Computed values

Calculations on a single NH3 molecule on a suspended graphene membrane with a nanopore left by one missing six-membered ring and 6 oxygen atoms replacing the rim carbons with HSE06-D3(BJ) on r²SCAN+rVV10 geometries (remark: r2SCAN+rVV10 missed its lab check on the few such cases measured; partly strain, at r2SCAN+rVV10's lattice constant) yield a relative energy of the membrane-crossing TS (free gas + sheet = 0) of 0.272 eV and a penetration barrier relative to the physisorption minimum of 0.48 eV. With rev-vdW-DF2 on r²SCAN+rVV10 geometries, we obtain for one HCl molecule on free-standing monolayer h-BN with a four-atom hole (one N and its three neighbours) whose 6 rim atoms are replaced by O (remark: r2SCAN+rVV10 missed its lab check on the few such cases measured; partly strain, at r2SCAN+rVV10's lattice constant) a relative energy of the membrane-crossing TS (free gas + sheet = 0) of 1.61 eV and a penetration barrier relative to the physisorption minimum of 1.96 eV.